Calculated properties

Calculations on a neutral Ir vacancy defect in Ba2IrMnO6 [Fm-3m] (supercell of 40 atoms) with PBEsol (remark: doubtful: the cells may be in different spin or electronic states, so their differences needn't come from the stated change) yield an electronic DOS in a window of about ±0.4 eV centered on the Fermi energy of 0.585 states/eV per atom, a near-E_F spin polarization of 68.36 % and a net μ_spin per cell of 5.051 Bohr magnetons.
Calculations on the neutral O interstitial in Fr2CuF6 [Fm-3m] (supercell of 36 atoms) with PBEsol (remark: doubtful: the cells may differ in a second way, such as a distortion that only some of them made, so their differences needn't come from the stated change) yield an electronic DOS in a window of about ±0.4 eV centered on the Fermi energy of 0.320 states/eV per atom.
Calculations on the neutral N interstitial in Au2Cu [P-62m] (supercell of 27 atoms) with HSE06 yield an electronic DOS in a window of about ±0.4 eV centered on the Fermi energy of 0.240 states/eV per atom.
Calculations on a neutral Cu-on-Zr antisite defect (next to 3 C) in Zr4CuC2 [Cmcm] (supercell of 28 atoms) with r²SCAN yield an electronic DOS in a window of about ±0.4 eV centered on the Fermi energy of 0.605 states/eV per atom.
Calculations on a Li atom occupying a Mg lattice site in SrMg4Y3 [P4/mmm] (1 out of 16) with HSE06 yield an electronic DOS in a window of about ±0.4 eV centered on the Fermi energy of 0.797 states/eV per atom.
Calculations on a neutral Ca-on-Mg antisite in Ca2MgZn3 [R-3m] (24-atom cell) with PBEsol yield an electronic DOS in a window of about ±0.4 eV centered on the Fermi energy of 0.602 states/eV per atom.
Calculations on La2Sc2In2O [I4/mmm] with HSE06 (remark: doubtful: the average over energy may be far from the value at the Fermi level itself, and can even change the other way) yield an electronic DOS in a window of about ±0.4 eV centered on the Fermi energy of 0.345 states/eV per atom.
With r²SCAN+rVV10+SOC, we obtain for ordered Ru2ZnSn0.5Ge0.5 [P4/mmm] an electronic DOS in a window of about ±0.4 eV centered on the Fermi energy of 0.866 states/eV per atom.
With HSE06, we obtain for the neutral Cu interstitial in CsMnVCl6 [P312] (supercell of 27 atoms) an electronic DOS in a window of about ±0.4 eV centered on the Fermi energy of 0.122 states/eV per atom, a near-E_F spin polarization of 100 %, a net μ_spin per cell of 22 Bohr magnetons and a largest on-site spin moment of 4.597 Bohr magnetons.
With MGGAC, we obtain for Hf3InN [Cmcm] an electronic DOS in a window of about ±0.4 eV centered on the Fermi energy of 0.462 states/eV per atom.
With SOGGA, we obtain for FeCo4Pt5 [Pmmm] an electronic DOS in a window of about ±0.4 eV centered on the Fermi energy of 1.124 states/eV per atom, a near-E_F spin polarization of -57.47 % and a largest on-site spin moment of 2.990 Bohr magnetons.
With vdW-DF-cx, we obtain for a neutral Ti-on-Nb antisite defect in TiNb2Zn6 [P6/mmm] (supercell of 27 atoms) an electronic DOS in a window of about ±0.4 eV centered on the Fermi energy of 0.666 states/eV per atom.
With PBEsol, we obtain for a Ge atom occupying a Ga lattice site in Ru3FeGa2 [P4/mmm] (1 out of 8) an electronic DOS in a window of about ±0.4 eV centered on the Fermi energy of 0.751 states/eV per atom, a near-E_F spin polarization of -0.17 %, a net μ_spin per cell of 0.171 Bohr magnetons and a largest on-site spin moment of 2.535 Bohr magnetons.
With HISS, we obtain for Pd5Au2Cu [I4/mmm] an electronic DOS in a window of about ±0.4 eV centered on the Fermi energy of 0.472 states/eV per atom.
With PBEsol, we obtain for a neutral Mo-on-P antisite in CoMoP2 [P63/mmc] (32-atom cell) an electronic DOS in a window of about ±0.4 eV centered on the Fermi energy of 0.393 states/eV per atom.
Calculations on a Ga atom occupying a Pt lattice site in Pt2Ni3 [I4/mmm] (1 out of 10) with HSE06 (remark: doubtful: the cells may be in different spin or electronic states, so their differences needn't come from the stated change) yield an electronic DOS in a window of about ±0.4 eV centered on the Fermi energy of 0.331 states/eV per atom, a near-E_F spin polarization of -19.14 %, a net μ_spin per cell of 16.66 Bohr magnetons and a largest on-site spin moment of 1.210 Bohr magnetons.
With OFR2, we obtain for C substituting for O (next to 2 Ga and 1 Ir) in IrGaO4 [I41md] (12.5% C) an electronic DOS in a window of about ±0.4 eV centered on the Fermi energy of 0.376 states/eV per atom.
Calculations on a neutral Cu vacancy in Hf2AgCu [P4mm] (32-atom cell) with r²SCAN+SOC yield an electronic DOS in a window of about ±0.4 eV centered on the Fermi energy of 0.510 states/eV per atom.
Calculations on a neutral Ag-on-Ca antisite defect in Ca2AgGa6Sn [P-4m2] (supercell of 30 atoms) with HSE06 yield an electronic DOS in a window of about ±0.4 eV centered on the Fermi energy of 0.200 states/eV per atom.
Calculations on BaPt2Ga2 [P4/nmm] with r²SCAN+SOC yield an electronic DOS in a window of about ±0.4 eV centered on the Fermi energy of 0.505 states/eV per atom.
With rMS-RPBEl, we obtain for TiIrCo4 [F-43m] (remark: doubtful) an electronic DOS in a window of about ±0.4 eV centered on the Fermi energy of 1.056 states/eV per atom, a near-E_F spin polarization of -53.39 % and a largest on-site spin moment of 1.693 Bohr magnetons.
Calculations on an Au atom occupying an Ag lattice site (site 2 of 3) in PtAg5 [P-6m2] (1 out of 20) with HSE12s (remark: doubtful) yield an electronic DOS in a window of about ±0.4 eV centered on the Fermi energy of 0.289 states/eV per atom.
With HSE06, we obtain for LiW15 [Cmmm] (middle pair) an electronic DOS in a window of about ±0.4 eV centered on the Fermi energy of 0.366 states/eV per atom.
Calculations on a Hf atom occupying an Y lattice site in Y2Pt2Bi [P4/mbm] (1 out of 12) with HSE06 (remark: doubtful) yield an electronic DOS in a window of about ±0.4 eV centered on the Fermi energy of 0.323 states/eV per atom.